Computed values

HSE06 gives a sulfur atom occupying an arsenic lattice site (S_As) in CoAsTe [P213] (1 out of 16) (remark: doubtful: it includes the strain energy of another functional's geometry) a substitution energy of 0.44 eV.
rSCAN predicts that the (110) surface plane of KHS [Pmc21] (slab thickness = 4.1 Å) (remark: doubtful: it includes the strain energy of another functional's geometry) has a surface energy of 0.06 J/m².
BLYP predicts that the (101) surface of V8Ru [I4/mmm] (11.2 Å film) has a density of states within about 0.2 eV of the Fermi level of 1.232 states/eV per atom.
r2SCAN+D3(BJ) gives a vanadium atom occupying a molybdenum lattice site in Mo2Nb2O11 [R-3m] (1 out of 4) a substitution energy of 1.17 eV.
DD-r2SCANH gives Li9NS3 [Pm-3m] a computed widest gap near the Fermi level of 4.438 eV and a computed gap between filled and empty levels of 4.438 eV.
HISS gives the (10-10) surface plane of SnCu3 [P63/mmc] (slab thickness = 4.8 Å) (remark: doubtful: it includes the strain energy of another functional's geometry) a surface energy of 0.89 J/m².
HISS gives the (010) surface of SrCuCo2F8 [Cmmm] (7.2 Å film) a net magnetic moment of 0.58 μB per atom.
GGA-PBEsol predicts that ReZnF6 [R-3] has a largest spin moment on one atom of 1.709 μB.
HSE06 predicts that an aluminum atom occupying a titanium lattice site (Al_Ti) in Ta2TiMgO8 [C2] (1 out of 4) (remark: doubtful: it includes the strain energy of another functional's geometry) has a substitution energy of 3.74 eV.
r2SCAN+SOC predicts that a neutral iridium vacancy defect (Vac_Ir) in Ir4LaB4 [P42/n] (cell size N_atoms = 36) has a density of states within about 0.4 eV of the Fermi level of 0.324 states/eV per atom.
r²SCAN predicts that the (110) surface plane of BiIn [I4/m] (slab thickness = 8.5 Å) (remark: doubtful) has a density of states within about 0.2 eV of the Fermi level of 0.592 states/eV per atom.
LAK gives B2 AlPt an extinction coefficient at 193 nm of 1.503.